Computed values

amorphous InGaZnO4 cooled from the melt at 270 K/ps, In atom (neighbours O at 2.06, 2.11, 2.16, 2.19 and 2.23 Å; nearest metal In at 3.22 Å; 4.35 Å from the defect) at an O vacancy (charge +1; the missing O was bonded to 3 In and 1 Ga; nearest metals In at 2.1 Å, In at 2.3 Å, Ga at 2.7 Å, In at 2.8 Å and In at 3.6 Å) by HSE06 on r²SCAN geometries (remark: a learned potential made the glass; it may ionize in a larger cell; this form is never the stable one in HSE06) → s-orbital spin population in the atom's PAW sphere 0.005 electrons, p-projected spin density integrated over the atomic PAW sphere 0.001 electrons, atomic d spin population ρ_d within the PAW radius 0.001 electrons